Q: What does optB88-vdW give for Nb substituting for Ti in HfTiO4 [P21212] (1 in 4)?
A: The theoretical largest energy gap near the Fermi level is 2.802 eV and the theoretical ε(lowest unoccupied) − ε(highest occupied) is 0.000 eV.
In experiments on HfTiO4 (orthorhombic, Pbcn), the optical gap is 3.42 eV (nanostructure, nanocrystalline sputtered film, allowed indirect transition, optical transmission).

Q: What does PBEsol give for the (100) surface of SbSe<sub>3</sub> [P4/mmm] (film 8.7 angstroms in thickness)?
A: The work function Φ is 4.54 eV.

Q: What does PBEsol give for a neutral Na-on-Zn antisite (NaZn) in Na<sub>2</sub>ZnTaO<sub>4</sub> [P-6m2] (supercell of 32 atoms)?
A: The density of electronic states g(E) within roughly 0.4 eV on either side of the Fermi level is 0.102 states/eV per atom.

Task: estimate the PBE result for the (10-10) surface of delta-Ni<sub>2</sub>Al<sub>3</sub> (film 3.5 angstroms in thickness).
Answer: surface energy per unit area 2.11 J/m^2

Q: What does HSE06@PBE give for a neutral As-on-P antisite in GaAl2P2As [Imm2] (30-atom cell)?
A: The theoretical largest energy gap near the Fermi level is 2.080 eV and the theoretical ε(lowest unoccupied) − ε(highest occupied) is 2.080 eV.

Task: estimate the PBE+D3 result for an Al atom occupying an In lattice site (AlIn) (site 2 of 2) in InGa<sub>2</sub>N<sub>3</sub> [R3] (1-in-4 replacement).
Answer: theoretical largest energy gap near the Fermi level 1.000 eV and theoretical ε(lowest unoccupied) − ε(highest occupied) 1.000 eV

Q: What does HSE06@PBE give for the (11-20) surface of AlBN<sub>2</sub> [P3m1] (film 8.6 angstroms in thickness)?
A: The electron affinity χ is 2.10 eV.

Q: What does PBEsol give for CaCoAuAl<sub>9</sub> [P-6m2]?
A: The length of lattice vector a is 8.041 angstrom and the unit cell dimension c is 3.878 angstrom.

Q: What does LDA give for the (100) surface of CaPd<sub>2</sub>Ge<sub>2</sub> [I4/mmm] (film 6.4 angstroms in thickness)?
A: The work function Φ is 4.18 eV.

Q: What does LDA give for ordered PbGeSe<sub>0.5</sub>STe<sub>1.5</sub> [Cm] (remark: doubtful: the cell and its end members may not have kept one structure)?
A: The Pb<sub>2</sub>Ge<sub>2</sub>Se<sub>3</sub>Te<sub>3</sub>–Pb<sub>2</sub>Ge<sub>2</sub>S<sub>3</sub>Te<sub>3</sub> mixing energy (Cm endmembers as reference) is 4.831 meV per atom.

Task: estimate the PBEsol result for an isolated sheet of Bi<sub>3</sub>SbSe<sub>6</sub> (remark: doubtful).
Answer: electron affinity χ 5.08 eV

Q: What does LDA give for a neutral vacancy on the Zr sublattice (VZr) (site 1 of 2) in ordered Hf<sub>0.25</sub>Zr<sub>0.75</sub>O<sub>2</sub> [I-42m] (supercell of 24 atoms)?
A: The net spin magnetization integrated over the cell is 4 μ_B and the largest atomic spin magnetic moment is 0.580 μ_B.